Calculated properties

optB88-vdW//rev-vdW-DF2 gives CO/Ru(10-15) (supercell area of 1.35 nm²) a mean adsorption energy per adsorbate (negative if bound) (15.5 per nm²) of -1.41 eV. r²SCAN+rVV10//rev-vdW-DF2 predicts that an adlayer of C6H6 on Mo(110) (1.12 nm² cell) (remark: not checked against measurements) has a mean adsorption energy per adsorbate (negative if bound) (0.9 per nm²) of -2.80 eV, a mean adsorption energy per adsorbate (negative if bound) (1.8 per nm²) of -2.77 eV and a mean adsorption energy per adsorbate (negative if bound) (2.7 per nm²) of -2.42 eV.